{"formula": "aqueous conversion of [Mg(NH2OH)(OH)(H2O)4]⁺ (octahedral, singlet, ligand bound by 1 amine N, protonated at O on N) to [Mg(NH2OH)(OH)(H2O)3]⁺ (trigonal bipyramidal, singlet, ligand bound by 1 O on N, protonated at amine N)", "case": "balanced by liquid water; ligand, in any protonation state: hydroxylamine", "xc": "r2SCAN-D4/SMD//B3LYP-D4 with no outer waters", "remark": "not checked against measurements", "standard Gibbs free energy change at 25 °C [kJ/mol]": 20.0}
{"formula": "aqueous conversion of [Cu(C2H2N3)(H2O)] (linear, singlet, ligand bound by 1 ring N) to [Cu(C2H3N3)(OH)] (linear, singlet, ligand bound by 1 ring N, protonated at ring N)", "case": "balanced by liquid water; ligand, in any protonation state: 1,2,3-triazole", "xc": "r2SCAN-D4/SMD//B3LYP-D4 with no outer waters", "remark": "not checked against measurements", "standard Gibbs free energy change at 25 °C [kJ/mol]": -3.0}
{"formula": "aqueous conversion of [MoO3F(H2O)]⁻ (distorted trigonal bipyramidal, singlet) to [MoO3F]⁻ (tetrahedral, singlet)", "case": "equation balanced using liquid H2O", "xc": "r2SCAN-D4/SMD//B3LYP-D4 with no outer waters", "remark": "not checked against measurements", "standard Gibbs free energy change at 25 °C [kJ/mol]": -12.5}
{"formula": "the aqueous conversion of [SnCl3(OH)2(H2O)]⁻ (octahedral, singlet) to [SnCl3(OH)2]⁻ (trigonal bipyramidal, singlet)", "case": "balanced by liquid water", "xc": "PBE0-D3(BJ)/SMD//B3LYP-D4 with no outer waters", "remark": "not checked against measurements", "standard Gibbs free energy change at 25 °C [kJ/mol]": -1.8}
{"formula": "aqueous conversion of [Zn(NH3)3(H2O)3]²⁺ (distorted octahedral, singlet) to [Zn(NH3)3(H2O)]²⁺ (tetrahedral, singlet)", "case": "equation balanced using liquid H2O", "xc": "PBE0-D3(BJ)/SMD//B3LYP-D4 with no outer waters", "remark": "not checked against measurements", "standard Gibbs free energy change at 25 °C [kJ/mol]": -26.1}
{"formula": "aqueous conversion of [Pb(C6H4N3)(H2O)5]⁺ (roughly pentagonal pyramidal, singlet, ligand bound by 1 ring N) to [Pb(C6H4N3)(H2O)4]⁺ (square pyramidal, singlet, ligand bound by 1 ring N)", "case": "balanced by liquid water; ligand, in any protonation state: benzotriazole", "xc": "r2SCAN-D4/SMD//B3LYP-D4 with no outer waters", "remark": "not checked against measurements", "standard Gibbs free energy change at 25 °C [kJ/mol]": -8.1}
{"formula": "the aqueous conversion of [Ni(C3H3O4)(H2O)4]⁺ (octahedral, triplet, ligand bound by 2 carboxyl O, protonated at carboxyl O) to [Ni(C3H3O4)(H2O)5]⁺ (octahedral, triplet, ligand bound by 1 carboxyl O, protonated at carboxyl O)", "case": "balanced by liquid water; ligand, in any protonation state: malonate", "xc": "PBE0-D3(BJ)/SMD//B3LYP-D4 with no outer waters", "remark": "not checked against measurements", "standard Gibbs free energy change at 25 °C [kJ/mol]": -0.4}
{"formula": "aqueous conversion of [Ca(C6H4O2)(H2O)6] (capped octahedral, singlet, ligand bound by 1 phenolic O) to [Ca(C6H4O2)(H2O)5] (capped trigonal prismatic, singlet, ligand bound by 2 phenolic O)", "case": "balanced by liquid water; ligand, in any protonation state: catecholate", "xc": "ωB97M-V/SMD//B3LYP-D4 with no outer waters", "remark": "not checked against measurements", "standard Gibbs free energy change at 25 °C [kJ/mol]": 2.9}
{"formula": "aqueous conversion of [Cu(HO2)3(H2O)]⁻ (square planar, doublet, ligand bound by 3 O, protonated at O ×3) to [Cu(HO2)3]⁻ (T-shaped, doublet, ligand bound by 3 O, protonated at O ×3)", "case": "balanced by liquid water; ligand, in any protonation state: peroxide", "xc": "LC-ωPBE-D3(BJ)/SMD//B3LYP-D4 with no outer waters", "remark": "not checked against measurements", "standard Gibbs free energy change at 25 °C [kJ/mol]": 11.7}
{"formula": "aqueous conversion of [Pb(C6H5O7)(H2O)2]⁻ (roughly square pyramidal, singlet, ligand bound by 1 alcohol OH and 2 carboxyl O, protonated at coordinated alcohol O) to [Pb(C6H5O7)(H2O)]⁻ (seesaw, singlet, ligand bound by 1 alcohol OH and 2 carboxyl O, protonated at coordinated alcohol O)", "case": "balanced by liquid water; ligand, in any protonation state: citrate", "xc": "ωB97M-V/SMD//B3LYP-D4 with no outer waters", "remark": "not checked against measurements", "standard Gibbs free energy change at 25 °C [kJ/mol]": -3.1}
{"formula": "aqueous conversion of [Bi(SO4)(H2O)6]⁺ (capped trigonal prismatic, singlet, ligand bound by 1 sulfuryl O) to [Bi(SO4)(H2O)7]⁺ (dodecahedral, singlet, ligand bound by 1 sulfuryl O)", "case": "balanced by liquid water; ligand, in any protonation state: sulfate", "xc": "ωB97M-V/SMD//B3LYP-D4 with no outer waters", "remark": "not checked against measurements", "standard Gibbs free energy change at 25 °C [kJ/mol]": 1.0}
{"formula": "aqueous conversion of [Pb(NH3)3(H2O)2]²⁺ (roughly square pyramidal, singlet) to [Pb(NH3)3]²⁺ (trigonal pyramidal, singlet)", "case": "equation balanced using liquid H2O", "xc": "LC-ωPBE-D3(BJ)/SMD//B3LYP-D4 with no outer waters", "remark": "not checked against measurements", "standard Gibbs free energy change at 25 °C [kJ/mol]": -12.3}
{"formula": "aqueous conversion of [Co(C2H3O2)(H2O)5]⁺ (octahedral, quartet, ligand bound by 1 carboxyl O) to [Co(C2H3O2)(H2O)4]⁺ (octahedral, quartet, ligand bound by 2 carboxyl O)", "case": "balanced by liquid water; ligand, in any protonation state: acetate", "xc": "ωB97M-V/SMD//B3LYP-D4 with no outer waters", "remark": "not checked against measurements", "standard Gibbs free energy change at 25 °C [kJ/mol]": -0.3}
{"formula": "aqueous conversion of [Co(H3SiO4)(H2O)5]⁺ (octahedral, quartet, ligand bound by 1 O, protonated at O ×3) to [Co(H3SiO4)(H2O)4]⁺ (trigonal bipyramidal, quartet, ligand bound by 1 O, protonated at O ×3)", "case": "balanced by liquid water; ligand, in any protonation state: silicate", "xc": "LC-ωPBE-D3(BJ)/SMD//B3LYP-D4 with no outer waters", "remark": "not checked against measurements", "standard Gibbs free energy change at 25 °C [kJ/mol]": 10.9}
{"formula": "aqueous conversion of [Ca(H3SiO4)(H2O)6]⁺ (pentagonal bipyramidal, singlet, ligand bound by 1 O, protonated at O ×3) to [Ca(H3SiO4)(H2O)7]⁺ (square antiprismatic, singlet, ligand bound by 1 O, protonated at O ×3)", "case": "balanced by liquid water; ligand, in any protonation state: silicate", "xc": "r2SCAN-D4/SMD//B3LYP-D4 with no outer waters", "remark": "not checked against measurements", "standard Gibbs free energy change at 25 °C [kJ/mol]": 4.7}
{"formula": "aqueous conversion of [Hf(HPO4)(OH)3(H2O)2]⁻ (distorted octahedral, singlet, ligand bound by 1 phosphoryl O, protonated at phosphoryl O) to [Hf(HPO4)(OH)3(H2O)]⁻ (octahedral, singlet, ligand bound by 2 phosphoryl O, protonated at phosphoryl O)", "case": "balanced by liquid water; ligand, in any protonation state: phosphate", "xc": "LC-ωPBE-D3(BJ)/SMD//B3LYP-D4 with no outer waters", "remark": "not checked against measurements", "standard Gibbs free energy change at 25 °C [kJ/mol]": 2.1}
{"formula": "aqueous conversion of [Mn(NH3)3(OH)(H2O)]⁺ (trigonal bipyramidal, sextet) to [Mn(NH3)3(OH)]⁺ (tetrahedral, sextet)", "case": "equation balanced using liquid H2O", "xc": "LC-ωPBE-D3(BJ)/SMD//B3LYP-D4 with no outer waters", "remark": "not checked against measurements", "standard Gibbs free energy change at 25 °C [kJ/mol]": -7.0}
{"formula": "aqueous conversion of [Ni(C4H4O5)(H2O)5] (octahedral, triplet, ligand bound by 1 carboxyl O, protonated at alcohol O) to [Ni(C4H4O5)(H2O)3] (octahedral, triplet, ligand bound by 1 alcohol OH and 2 carboxyl O, protonated at coordinated alcohol O)", "case": "balanced by liquid water; ligand, in any protonation state: L-malate", "xc": "PBE0-D3(BJ)/SMD//B3LYP-D4 with no outer waters", "remark": "not checked against measurements", "standard Gibbs free energy change at 25 °C [kJ/mol]": -10.9}
{"formula": "aqueous conversion of [Zn(C2H8N2)(H2O)4]²⁺ (octahedral, singlet, ligand bound by 2 amine N) to [Zn(C2H8N2)(H2O)2]²⁺ (tetrahedral, singlet, ligand bound by 2 amine N)", "case": "balanced by liquid water; ligand, in any protonation state: ethylenediamine", "xc": "LC-ωPBE-D3(BJ)/SMD//B3LYP-D4 with no outer waters", "remark": "not checked against measurements", "standard Gibbs free energy change at 25 °C [kJ/mol]": 2.7}
{"formula": "aqueous conversion of [Ce(H3SiO4)(H2O)7]³⁺ (square antiprismatic, singlet, ligand bound by 1 O, protonated at O ×3) to [Ce(H3SiO4)(H2O)6]³⁺ (capped octahedral, singlet, ligand bound by 1 O, protonated at O ×3)", "case": "balanced by liquid water; ligand, in any protonation state: silicate", "xc": "LC-ωPBE-D3(BJ)/SMD//B3LYP-D4 with no outer waters", "remark": "not checked against measurements", "standard Gibbs free energy change at 25 °C [kJ/mol]": 7.9}
{"formula": "aqueous conversion of [Ti(C5H7O2)(OH)(H2O)3]²⁺ (octahedral, singlet, ligand bound by 2 carbonyl O) to [Ti(C5H7O2)(OH)(H2O)4]²⁺ (pentagonal bipyramidal, singlet, ligand bound by 2 carbonyl O)", "case": "balanced by liquid water; ligand, in any protonation state: acetylacetonate", "xc": "ωB97M-V/SMD//B3LYP-D4 with 12 explicit outer waters and a learned potential's vibrations", "remark": "not checked against measurements; unsure by about 10 kJ/mol", "standard Gibbs free energy change at 25 °C [kJ/mol]": 30.0}
{"formula": "aqueous conversion of [Y(H2PO4)(H2O)7]²⁺ (square antiprismatic, singlet, ligand bound by 1 phosphoryl O, protonated at phosphoryl O ×2) to [Y(H2PO4)(H2O)6]²⁺ (capped trigonal prismatic, singlet, ligand bound by 1 phosphoryl O, protonated at phosphoryl O ×2)", "case": "balanced by liquid water; ligand, in any protonation state: phosphate", "xc": "r2SCAN-D4/SMD//B3LYP-D4 with no outer waters", "remark": "not checked against measurements", "standard Gibbs free energy change at 25 °C [kJ/mol]": 4.8}
{"formula": "aqueous conversion of [Zn(H2PO4)2(H2O)3] (trigonal bipyramidal, singlet, ligand bound by 2 phosphoryl O, protonated at phosphoryl O ×4) to [Zn(H2PO4)2(H2O)4] (octahedral, singlet, ligand bound by 2 phosphoryl O, protonated at phosphoryl O ×4)", "case": "balanced by liquid water; ligand, in any protonation state: phosphate", "xc": "ωB97M-V/SMD//B3LYP-D4 with 12 explicit outer waters and a learned potential's vibrations", "remark": "not checked against measurements; unsure by about 10 kJ/mol", "standard Gibbs free energy change at 25 °C [kJ/mol]": 11.0}
{"formula": "the aqueous conversion of [Zn(C2H7NO)(H2O)4]²⁺ (octahedral, singlet, ligand bound by 1 alcohol OH and 1 amine N, protonated at coordinated alcohol O) to [Zn(C2H7NO)(H2O)3]²⁺ (trigonal bipyramidal, singlet, ligand bound by 1 alcohol OH and 1 amine N, protonated at coordinated alcohol O)", "case": "balanced by liquid water; ligand, in any protonation state: ethanolamine", "xc": "PBE0-D3(BJ)/SMD//B3LYP-D4 with no outer waters", "remark": "not checked against measurements", "standard Gibbs free energy change at 25 °C [kJ/mol]": 6.0}